Calculated properties

orthorhombic ordered Ba₁.₅Sr₀.₅ZrO₄ (Amm2) by PBEsol → ΔEf -3.2 eV/atom
rhombohedral ordered LiNb₀.₅Ta₀.₅O₃ (R-3), R-3-ordered, unlike-pair fraction 100% by SevenNet-l3i5 (machine-learned potential) → ΔEf -2.6 eV/atom
cubic CdPtLu₄ (F-43m) by PBEsol → ΔEf -0.6 eV/atom
hexagonal FeTe by revTPSS (remark: doubtful: it includes the strain energy of another functional's geometry) → ΔEf 0.0 eV/atom
cubic Ni₄FeYSe₈ (F-43m) by PBE+rVV10L (remark: doubtful: it includes the strain energy of another functional's geometry) → ΔEf -0.4 eV/atom
hexagonal ReSSe (P6₃mc) by PBE+D3(BJ) → ΔEf -0.3 eV/atom
BaLaAuSi3 (Amm2) by PET-MAD-S 1.6 (machine-learned potential) → ΔEf -0.7 eV/atom
Sc2BiAlO6 (P-6m2) by PW91 (remark: doubtful: it includes the strain energy of another functional's geometry) → ΔEf -2.6 eV/atom
trigonal ordered Ga₀.₅Al₀.₅P (P3m1) by PBE → ΔEf -0.5 eV/atom
cubic GaY₃C (Pm-3m) by revPBE → ΔEf -0.5 eV/atom
hexagonal CaCuP (P-62m) by LDA (remark: doubtful: it includes the strain energy of another functional's geometry) → ΔEf -0.8 eV/atom
hexagonal Hg₂Ca₂CTe (P-6) by MACE-MPA-0 (machine-learned potential) → ΔEf 0.0 eV/atom
monoclinic B₆P₅As (Cm) by r²SCAN+D3(BJ) (remark: doubtful: it includes the strain energy of another functional's geometry) → ΔEf -0.4 eV/atom
orthorhombic YIn₂Sc₂N₅ (Imm2) by LDA → ΔEf -1.3 eV/atom
hexagonal TaMo₃S₈ (P-6m2) by r²SCAN+rVV10 (remark: doubtful: it includes the strain energy of another functional's geometry) → ΔEf -1.1 eV/atom
rhombohedral MoReNa₂O₆ (R-3) by rSCAN (remark: doubtful: it includes the strain energy of another functional's geometry) → ΔEf -2.0 eV/atom
hexagonal MnTlBO₃ (P6₃/mmc) by PBE+U → ΔEf -2.0 eV/atom
trigonal Pb₃SnC₂Ge₂ (P3m1) by PBE → ΔEf 0.9 eV/atom
Sn2SSe (Fd-3m) by MS2 (remark: doubtful: it includes the strain energy of another functional's geometry) → ΔEf -0.4 eV/atom
tetragonal AlYLa₂O₆ (P4/mmm) by PBEsol → ΔEf -3.1 eV/atom
orthorhombic Y₂PBrCl₂ (Pmmm) by BLYP (remark: doubtful: it includes the strain energy of another functional's geometry) → ΔEf -1.8 eV/atom
monoclinic PtNbS₄ (P2/m) by PBE+D3(BJ) → ΔEf -0.7 eV/atom
tetragonal AgKTe (P4/nmm) by SCAN (remark: doubtful: it includes the strain energy of another functional's geometry) → ΔEf -0.7 eV/atom
rhombohedral ScInO₃ (R3m) by LDA (remark: doubtful: it includes the strain energy of another functional's geometry) → ΔEf -2.8 eV/atom